DFT results

| Compound | Symmetry | System | Method | Result |
|---|---|---|---|---|
| AgMg$_4$SrZn$_2$ | R$\bar{3}$m | - | r²SCAN | N(E) within ~0.4 eV of E$_F$ 0.389 states/eV per atom |
| Cl$_4$KOOs | - | Cs$_\text{K}$ in a sheet, 1/4 substitution | HSE | N(E) within ~0.4 eV of E$_F$ 0.041 states/eV per atom; spin polarisation of the electronic states near the Fermi level -77.22 %; highest spin moment of any atom 1.279 μ_B |
| MnSn$_4$ | Fmmm | neutral Mn$_\text{i}$, simulation box of 30 atoms | HSE | N(E) within ~0.4 eV of E$_F$ 0.364 states/eV per atom; spin polarisation of the electronic states near the Fermi level -2.67 %; cell spin magnetic moment 3.791 μ_B; highest spin moment of any atom 3.987 μ_B |
| IrNi$_3$Si$_2$ | Pmc2$_1$ | neutral V$_\text{Ir}$, simulation box of 24 atoms | GGA-PBEsol | N(E) within ~0.4 eV of E$_F$ 0.337 states/eV per atom |
| Ca2IrCuN | P4/mmm | Ru substituting for Ir, 1 in 6 | GGA-PBEsol | N(E) within ~0.4 eV of E$_F$ 0.380 states/eV per atom |
| In$_2$Ti$_9$Zn | P4/mmm | - | r2SCAN+SOC | N(E) within ~0.4 eV of E$_F$ 1.193 states/eV per atom |
| C$_2$Ge$_2$Si$_3$ | Cm | - | AM05 | N(E) within ~0.4 eV of E$_F$ 0.154 states/eV per atom |
| Ca5Zn3 | Fmmm | - | GGA-PBEsol | N(E) within ~0.4 eV of E$_F$ 0.904 states/eV per atom |
| Sc2Hf3NbN6 | C2/m | neutral Sc-on-Hf antisite (site 2 of 2), 36-atom cell | HSE | N(E) within ~0.4 eV of E$_F$ 0.214 states/eV per atom |
| Co$_2$Cu$_5$Ni | Pmm2 | neutral V$_\text{Cu}$ (site 1 of 5), simulation box of 32 atoms | GGA-PBEsol | N(E) within ~0.4 eV of E$_F$ 0.797 states/eV per atom; spin polarisation of the electronic states near the Fermi level -40.05 %; cell spin magnetic moment 13.24 μ_B; highest spin moment of any atom 1.679 μ_B |
| Co$_5$PtTaTi | Pmm2 | - | r2SCAN+SOC | N(E) within ~0.4 eV of E$_F$ 0.811 states/eV per atom |
| B$_6$Rh$_8$Sr$_3$ | Fmmm | neutral V$_\text{Rh}$ (site 2 of 3), simulation box of 34 atoms | r2SCAN+SOC | N(E) within ~0.4 eV of E$_F$ 0.255 states/eV per atom |